r²SCAN+rVV10 run on clean surface of amorphous HfO2, etch step *HfF3 + HF(g) → *HfF3-F + H (on 1 O) (HF splitting its H-F bond; once the site has reacted with 3 HF), 1.19 nm² cell (remark: one patch of a glass that a learned potential made) finished: r(Hf-F) at the TS, bond formed = 2.78 angstrom, fluorine-hydrogen distance in the transition-state geometry, for the bond that breaks = 0.95 angstrom, lower bound on the magnitude of the transition-state imaginary frequency = 70 cm^-1